Crystal  System  Theory  Remark  Result
an O vacancy near the interface of amorphous La2O3 on amorphous SiO2  0.3 Å into the amorphous SiO2 from interface 1, at a site bonded to 2 La + 1 Si  HSE06  one site in one model  net spin moment (charge state +2) 0.00 μB; shortest distance across the vacancy, Si-La (charge state +2) 3.96 Å
interstitial-type O defect near the boundary of non-crystalline HfO₂ on non-crystalline Al₂O₃  amorphous Al₂O₃ layer, 0.9 Å away from interface 2, bonded to 2 oxygen when the charge is +2, and to 2 aluminum and 2 hafnium when it is -2  HSE06  one site in one model; the defect moves or rebonds away from this site  net spin moment (charge state -2) 0.00 μB; length of the O atom's shortest bond, to Al (charge state -2) 1.741 Å; intrinsic atomic orbital (IAO) charge of the O atom (charge state -2) -0.83 e
N on O's site near the interface of SiO2 on the polar faces of GaN  5.8 Å into the amorphous SiO2 from interface 1, the Ga face, (0001), of GaN against SiO2, at a site bonded to 2 Si  HSE06  one site in one model  net spin moment (charge state +1) 2 μB; length of the N atom's shortest bond, to Si (charge state +1) 1.839 Å; intrinsic atomic orbital (IAO) charge of the N atom (charge state +1) -0.32 e; largest Hirshfeld spin of one atom, on N (charge state +1) 1.58 μB
an N vacancy near the interface of pseudomorphic Al0.5Ga0.5N on GaN(0001)  6.1 Å into the Al0.5Ga0.5N from interface 1, the Ga face, (0001), of GaN against Al0.5Ga0.5N, at a site bonded to 2 Al + 2 Ga  HSE06  one site in one model  net spin moment (charge state +2) 1 μB; shortest distance across the vacancy, Ga-Ga (charge state +2) 3.54 Å; largest Hirshfeld spin of one atom, on Ga (charge state +2) 0.16 μB
substitutional Ge_Si near the interface of Si₄O₅N₂ with an Si(001) substrate  d = 1.4 Å from interface 2 into a-Si₄O₅N₂, first shell 1 N / 3 O  HSE06  one site in one model  net spin moment (charge state 0) 0.00 μB; length of the Ge atom's shortest bond, to O (charge state 0) 1.751 Å; intrinsic atomic orbital (IAO) charge of the Ge atom (charge state 0) 1.17 e
Ge dangling bond (backed by two Ge and one Si) with N in place of the Ge near the interface of SiO2 on relaxed Si0.25Ge0.75(001)  0.5 Å from interface 2 on the Si₀.₂₅Ge₀.₇₅ side  HSE06  one site in one model  net spin moment (charge state -1) 1 μB; length of the N atom's shortest bond, to Si (charge state -1) 1.728 Å; intrinsic atomic orbital (IAO) charge of the N atom (charge state -1) -0.95 e; largest Hirshfeld spin of one atom, on Ge (charge state -1) 0.13 μB
interstitial O near the Si₂N₂O/Si(001) interface  4.4 Å from interface 1 in a-Si₂N₂O, bonded to 2 Si for q = 0 and to 3 Si for q = -2  HSE06  one site in one model  net spin moment (charge state -1) 1 μB; length of the O atom's shortest bond, to Si (charge state -1) 1.662 Å; intrinsic atomic orbital (IAO) charge of the O atom (charge state -1) -0.85 e; largest Hirshfeld spin of one atom, on N (charge state -1) 0.70 μB
Sn on Zn's site near the interface of amorphous Al2O3 on amorphous InGaZn4O7  7.0 Å into the amorphous InGaZn4O7 from interface 2, at a site bonded to 4 O  HSE06  one site in one model  net spin moment (charge state +2) 0.00 μB; length of the Sn atom's shortest bond, to O (charge state +2) 1.961 Å; intrinsic atomic orbital (IAO) charge of the Sn atom (charge state +2) 1.64 e
H-containing O vacancy near the interface of Al₂O₃ on an Ga-terminated GaAs(001) surface  0.1 Å into the amorphous Al2O3 from interface 1, the upper cation-terminated (001) face of GaAs against Al2O3  HSE06  one site in one model  net spin moment (charge state 0) 1 μB; length of the H atom's shortest bond, to Al (charge state 0) 1.591 Å; intrinsic atomic orbital (IAO) charge of the H atom (charge state 0) -0.21 e; largest Hirshfeld spin of one atom, on Ga (charge state 0) 0.38 μB
interfacial As dangling bond backed by three Ga, with F added, in HfO₂/GaAs(110)  1.1 Å into the GaAs from interface 2, lower (110) face of GaAs against HfO₂  HSE06  one site in one model; the passivant also bonds to other atoms  net spin moment (charge state 0) 0.00 μB; length of the F atom's shortest bond, to As (charge state 0) 1.875 Å; intrinsic atomic orbital (IAO) charge of the F atom (charge state 0) -0.45 e
As vacancy near the interface of In₀.₅Al₀.₅As strained in-plane to the In₀.₅Ga₀.₅As(001) lattice  5.1 Å into In₀.₅Al₀.₅As from interface no. 1, site having 2 Al and 2 In atoms as bonding partners  HSE06  one site in one model  net spin moment (charge state -2) 1 μB; shortest distance across the vacancy, Al-In (charge state -2) 2.73 Å; largest Hirshfeld spin of one atom, on Al (charge state -2) 0.19 μB
missing O atom with 2 H atoms added, near the boundary of amorphous HfO₂ on amorphous SiO₂  distance from interface 1 into the amorphous HfO₂: 2.7 Å  HSE06  one site in one model  net spin moment (charge state +1) 1 μB; largest Hirshfeld spin of one atom, on Hf (charge state +1) 0.29 μB